Calculations on Ba3InAs3 (space group #62) with r²SCAN+rVV10 yield a valence-band separation Ev1 − Ev2 of 0.00 eV.

With HSE, we obtain for Ba4Sb2O9 (space group #176) a theoretical direct band gap of 5.00 eV, a bandgap calculated with spin–orbit coupling (SOC) of 4.92 eV and a theoretical spin-orbit-corrected direct band-gap energy of 5.01 eV.